## Ta3Fe3BiSb2 [P3m1], (11-20) facet, no spin
DFT (r2SCAN) results
E_vac − EF: 4.15 eV

## Cr3FeNiSiC [F-43m], (100) facet
DFT (r2SCAN) results
E_vac − EF: 3.84 eV

## WCoBe [Imma], (001) facet
DFT (r2SCAN) results
E_vac − EF: 4.53 eV

## VW4Si3 [I4/mcm], (211) facet
DFT (r2SCAN) results
E_vac − EF: 4.57 eV